When Ni2B(110) on top of MnPt(110) is calculated with r²SCAN+rVV10, the work of interfacial separation is 3.96 J/m^2, the minimum distance across the interface d_min is 2.21 Å and the contact potential across the interface is 0.698 eV. We ran r²SCAN+rVV10 on FeSe2(010) on top of Sr2Ge(100) and found that its work of interfacial separation is 2.07 J/m^2, its minimum distance across the interface d_min is 2.53 Å and its interfacial dipole shift is 3.14 eV. We ran r²SCAN+rVV10 on Al(100) on top of SrO(100), lattice match 2 (remark: this method failed a lab check: work of separation) and found that its work of interfacial separation is 0.866 J/m^2. When the Mg/CdTe(110) interface is calculated with r2SCAN, the interfacial energy σ is -0.383 J/m^2.